Computed values

transition-state theory on optB88-vdW//r2SCAN+rVV10 (no better than guessing on published processes) gives the initial uptake of MoCl5 after the inhibitor pyridine (100 Pa; a layer with a one-molecule gap in each cell wherever it stays) on pristine Mo(110) against a β-Si$_3$N$_4$(0001) surface carrying 6.0 OH and 6.0 NH groups per nm² (precursor at 10 Pa) (remark: r2SCAN+rVV10 missed its lab check on sticking probabilities; first steps on ideal surfaces, not a film's selectivity; the slab has a lower form; this approach missed its lab check on selectivity; uptake on Mo(110) may be too high; uptake on hydroxylated Si3N4 may be too high) a log10 of the uptake rate on Mo(110) over that on hydroxylated Si3N4 (400 °C) of 4.2.